## a-In–Ga–Zn–O with cation ratio In:Ga:Zn = 2:1:2, O atom (neighbours Ga at 1.83 Å (which has 4 O), Ga at 1.86 Å (3 O), Zn at 1.93 Å (4 O); 2.71 Å from the defect) at an O vacancy (charge 0; the missing O was bonded to 3 In and 1 Ga; nearest metals Ga at 1.8 Å, In at 2.0 Å, In at 2.4 Å, In at 2.5 Å and Ga at 3.5 Å)
LAK on r2SCAN geometries results
remark: such values missed their lab check; a learned potential made the glass
electric quadrupole coupling constant C_Q of the O-17 nucleus: 3.75 MHz
quadrupolar asymmetry: 0.41